crystal, symmetry, method, remark, result
ZrCuAu, I4mm, r²SCAN, -, L* 78; a* (CIELAB colour) -2; CIE b* 9; chroma C* 9
tetragonal Sc3Pt2Au, "P4/mmm, No. 123", r²SCAN, -, N(EF) 0.57 per eV per atom
rhombohedral YZnPO, "R-3m, No. 166", r²SCAN, -, mh* (ab plane) 0.34 m0; hole effective mass along the c axis 5.2 m0
monoclinic KNa2RhF6, "P21/c, No. 14", r2SCAN shifted to the HSE06 gap, -, threshold energy for direct absorption of 1 per micrometer 4.76 eV; calculated offset of the absorption onset above the band gap 0.04 eV; threshold energy for direct absorption of 10 per micrometer 7.90 eV; direct optical absorption coefficient α at λ = 589 nm 0.00 per μm; ideal solar conversion efficiency of a 0.5 micron thick PV cell without phonon-assisted absorption 0.0 %
trigonal KNpPuCl6, "P-31c, No. 163", HSE06, -, calculated band-gap energy 1.41 eV
triclinic C10H16Li4N2O10, "P-1, No. 2", r2SCAN+rVV10, -, elastic stiffness C44 18.9 GPa; elastic stiffness C55 11.1 GPa; elastic stiffness C66 14.3 GPa; elastic stiffness C14 -1.9 GPa; elastic stiffness C15 1.8 GPa; elastic stiffness C16 -7.8 GPa
tetragonal Pt6InSb, "P4/mmm, No. 123", HSE06, -, calculated band gap including spin-orbit coupling 0.00 eV
trigonal CoAu3Al6, "P3m1, No. 156", r²SCAN, "metallic, and in good metals electrons carry most of the heat", ratio of bulk modulus to shear modulus 2.31; longitudinal acoustic velocity 4.95 km/s; shear wave velocity 2.59 km/s; Debye sound velocity vD 2.90 km/s; θ_Debye 341 K; minimal lattice thermal conductivity (k_min) 0.88 W/mK
tetragonal VMoRu, "P4/nmm, No. 129", r²SCAN, -, elastic stiffness C11 446 GPa; elastic stiffness C12 153 GPa; elastic stiffness C13 174 GPa; elastic stiffness C33 399 GPa; elastic stiffness C44 96.1 GPa; elastic stiffness C66 111 GPa
orthorhombic Pt4Cu5Ag, "Pmmm, No. 47", r²SCAN, -, reflectance at 450 nm 55 %; reflectance at 550 nm 61 %; reflectance at 633 nm 63 %; reflectance at 650 nm 63 %
triclinic Na2CoU2(C2O4)6·4H2O, "P-1, No. 2", r2SCAN+U shifted to the HSE06 gap, -, threshold energy for direct absorption of 1 per micrometer 3.35 eV; calculated offset of the absorption onset above the band gap 0.10 eV; threshold energy for direct absorption of 10 per micrometer 5.47 eV; direct optical absorption coefficient α at λ = 589 nm 0.00 per μm; ideal solar conversion efficiency of a 0.5 micron thick PV cell without phonon-assisted absorption 1.0 %
cubic ScNiRuSn, "F-43m, No. 216", r²SCAN, -, mean Bader effective charge QB of Sc 1.51 e; mean Bader effective charge QB of Ni -0.49 e; mean Bader effective charge QB of Ru -1.15 e; mean Bader effective charge QB of Sn 0.12 e